Computed values

optB88-vdW//rev-vdW-DF2 gives CHCHCHCHCHCH on W(110) (remark: the same calculation in rev-vdW-DF2 missed its lab check) a formation energy (against CH4(g) and H2(g)) of 3.67 eV.

BEEF-vdW on rev-vdW-DF2 geometries gives an ordered monolayer of the thiol C12H10S (R-SH → RS* + H*, R = biphenyl-4-yl, H* on a surface anion) on bare (001) surface of the monoclinic polymorph of HfO2 (remark: not checked against measurements; a small difference, which magnifies errors; at one density or more, includes a rearrangement of the surface) a reaction energy per added molecule (on going from 2.53 to 3.79 per nm², negative if favourable) of -0.4 eV.

PBE0-D3(BJ)//ωB97X-D3(BJ) predicts that the gas-phase ligand-exchange reaction MoO2Br2 + AlH3 → MoH(O)2Br + AlH2Br (remark: not checked against measurements; the saddle lies below the separated products) has an activation enthalpy at 298 K (from separated reactants, singlet path) of -74.1 kJ/mol.

rev-vdW-DF2 predicts that the reaction AlH(iPr-amd)* → AlH* + iPr-amd* on Co(0001) (iPr-amd: N,N'-diisopropylacetamidinate) (remark: this method missed its lab check) has an activation barrier from the adsorbed reactant of 0.46 eV.

PBE0-D3(BJ)//ωB97X-D3(BJ) predicts that the gas-phase dissociative electron attachment e⁻ + Rh(Me-amd)2 → Rh(Me-amd)⁻ + Me-amd (Me-amd: N,N'-dimethylacetamidinato) (remark: not checked against measurements; a ground state's spin is unsure) has a thermochemical threshold energy at 0 K of 3.55 eV.

HSE06 gives F_{i} in wurtzite GaN (μ_tot(q = 0) = 1 μB, μ_tot(q = -1) = 0 μB) (remark: one charge is never the lowest (negative U); such values missed their lab check) an effective phonon energy (charge 0, along the 0/-1 configuration coordinate) of 20 meV, a relaxation energy (charge -1, from the geometry of charge 0) of 1.98 eV, a Huang Rhys factor (charge -1, from the geometry of charge 0) of 47, an effective phonon energy (charge -1, along the 0/-1 configuration coordinate) of 40 meV and an emission width at 0 K (electron capture at charge 0) of 0.38 eV.

scalar-relativistic PBE0 predicts that an isolated neutral Be–Co atom pair (lowest electronic state found, relative to the separated-atom limit) (remark: not checked against measurements) has an interaction energy (0.1 Å apart) of 7789.3 eV, an interaction energy (0.125 Å apart) of 5446.8 eV, an interaction energy (0.15 Å apart) of 3987.6 eV, an interaction energy (0.2 Å apart) of 2303.1 eV, an interaction energy (0.25 Å apart) of 1416.6 eV and an interaction energy (0.3 Å apart) of 917.7 eV.

HSE06 gives the Al_{Si}–Co_{i} center in diamond cubic Si (space group Fd-3m, cubic) (charge 0, spin 1, about C3v symmetry, nucleus: Al with 4 Si at 2.38 to 2.47 Å and 1 Co at 2.42 Å, part of the defect, 2.42 Å from the atom with the most spin) (remark: the isotropic part lacks core polarization) a principal ²⁷Al hyperfine value (smallest in size) of 0.07 MHz, a principal ²⁷Al hyperfine value (middle in size) of 3.54 MHz and a principal ²⁷Al hyperfine value (largest in size) of 3.54 MHz.

CCSD(T)-corrected RPA+rSE//r²SCAN+rVV10 gives AlMe2Cl adsorbed on a free monolayer of h-BN (adsorbed without dissociation, 0.74/nm²) (remark: not checked against measurements; counts from the monomer, though the vapour can be largely dimers) an adsorption energy (negative if bound) of -0.53 eV.

PBEsol ΔSCF on r²SCAN+rVV10 geometries gives a surface Al atom (bonded to 6 Ru and 3 Al, and to Mo of the adsorbate; 0.2 Å below the adsorbate-free surface's top heavy atom) beside intact adsorbed MoOCl4 on clean RuAl(110) (surface concentration Γ = 1.00 nm⁻²) (remark: its lab check passed, but had no case like this; its calibration, in a metal, may not carry over; at best metastable, as a reacted form is lower) a core-level Al 2p3/2 binding energy (from the Fermi level, calibrated to one measured line) of 71.77 eV.

r²SCAN predicts that an O atom (bonded to 2 In and 1 Ga; to 3 In and 1 Ga without the defect; 3.75 Å from the defect) at interstitial H (charge +1; as a hydroxyl; nearest metals Ga at 2.3 Å, Zn at 2.4 Å, Ga at 2.5 Å, Ga at 2.9 Å and In at 3.3 Å) in amorphous In-Ga-Zn oxide (In:Ga:Zn = 2:1:2) (remark: such values missed their lab check; a learned potential made the glass; includes a lasting rearrangement of the glass) has a quadrupole coupling C_Q of ¹⁷O of 3.12 MHz and a field-gradient asymmetry η of 0.52.

r²SCAN+rVV10 predicts that the reaction H* + H* → H2(g) (recombinative desorption) at the two atoms of one dimer (Ge-H and Ge-H) on biaxially strained H-covered Ge(001)-(2×1), ε = −3.0% (2.41 nm² simulation cell) has a zero-point correction to the activation barrier of -0.12 eV and a zero-point correction to the reaction energy (to the separated products) of -0.13 eV.